Simulation summary

| Formula | System | Method | Remark | Result |
|---|---|---|---|---|
| glassy TiO2 | reaction Ti-O + H2 → Ti-H + H-O of one molecule with one Ti-O bond, one representative bond of length 2.22 Å between the attacked Ti (bound to 6 O) and the departing O (bound to 4 Ti, at 101°, 109° and 141° to the bond) | PBE0-D3(BJ) on r2SCAN+rVV10 geometries | the same calculation in r2SCAN+rVV10 missed its lab check on reaction energies; a learned potential made the glass; other bonds change too; the search is unsure in glasses with a metal; reducing the cations instead may be far more favourable; includes a lasting rearrangement of the glass | product-state energy with the free molecule plus empty glass as the zero of energy (negative = more stable) 1.61 eV |
| Mo(110) with its terrace covered by 0.9 Cl per nm² | etch step *MoCl2 + *Cl → MoCl3(g) (the Mo is an adatom, and takes Cl from the terrace), 1.12 nm² surface cell | RPBE//r2SCAN+rVV10 | not checked against measurements | energy of reaction forming the adsorbed product, lowest-energy structure found 0.59 eV |
| IrF* → Ir* + F* on the Si-terminated IrSi(011) surface (b < a < c setting) | - | r2SCAN+rVV10//rev-vdW-DF2 | this method puts whole depositions too far uphill | energy change of the surface reaction, each species adsorbed on its own -1.17 eV |
| cyclo[C(C(CH2)2)CHCHC(CH3)CHCH]* → cyclo[C(C(CH2)2)CCHC(CH3)CHCH]* + H* on Ru(10-15) | - | optB88-vdW//rev-vdW-DF2 | not checked against measurements | energy change of the surface reaction, each species adsorbed on its own -0.03 eV |